compound & space group & system & theory & remark & result \\
\hline
tetragonal K₄Nb₈SiO₁₈(PO₄)₄ & P4̄m2, no. 115 & F dopant on an O site, 2g site at (0, 0.5, 0.75) & HSE06 & By its imaginary polar vibration the perfect crystal would distort at 0 K, and these numbers are for the undistorted form & (+/0) charge transition level above the VBM 3.48 eV; (+/0) charge transition level below the CBM 0.00 eV \\
antiferroelectric PbZrO₃ & - & Nb dopant on a Zr site & HSE06 & - & (+/0) charge transition level above the VBM 3.26 eV; (+/0) charge transition level below the CBM 0.62 eV; (2-/3-) charge transition level above the VBM 3.70 eV; (2-/3-) charge transition level below the CBM 0.19 eV \\
tetragonal CuIn₂PS₂ & I4̄m2, no. 119 & S-on-P antisite & r²SCAN with HSE06 band edges & - & (+/0) charge transition level above the VBM 0.97 eV; (+/0) charge transition level below the CBM 0.01 eV \\
tetragonal ordered Mg₀.₂Cd₀.₈S & I4̄, no. 82 & Ni dopant on a Mg site & HSE06 & - & (+/0) charge transition level above the VBM 0.13 eV; (+/0) charge transition level below the CBM 2.46 eV; (0/-) charge transition level above the VBM 2.54 eV; (0/-) charge transition level below the CBM 0.04 eV \\